According to BEEF-vdW, Sr on the Ca site (SrCa) in Ca2 Ir3 Ru1 Si4 (P-4m2) (1 in every 8 substituted) (remark: doubtful: it includes the strain energy of another functional's geometry) has a ΔE_sub of 0.34 eV.
At the DFT (PBEsol) level, Pd on the Co site (PdCo) in B2 Co1 Mn2 (Cmmm) (1 in every 6 substituted) shows a ΔE_sub of 0.50 eV.
At the hybrid DFT (HSE06) level, In4 Pt2 Rh1 (C2/m) shows an average volume per atom of 20.7 A^3/atom.
According to hybrid DFT (HSE06), Ba1 Bi2 Mg2 (I4/mmm) has a calculated minimum direct energy gap of 0.862 eV.
According to hybrid DFT (HSE06), Sb on the Zn site (SbZn) in Cr1 La2 O6 Zn1 (R-3) (1 in every 4 substituted) has a calculated largest gap near EF of 2.215 eV, a calculated E_LUMO − E_HOMO of 0.000 eV, a total spin magnetic moment of the cell of 11 μ_B and a maximum spin magnetic moment on a single atom of 2.698 μ_B.
At the r2SCAN+D3(BJ) level, a sheet of Cl1 Li1 O2 (P42/ncm) (thickness of 3 layers) shows a calculated Eg of 2.98 eV.
According to hybrid DFT (HSE06), Ba1 Hf1 P2 (C2/m) has an average volume per atom of 24.5 A^3/atom.
According to DFT (PBEsol), Cu on the Cd site (CuCd) (site 1 of 3) in Cd3 Hg3 Mg1 S7 (P1) (1 in every 6 substituted) has a ΔE_sub of 1.39 eV.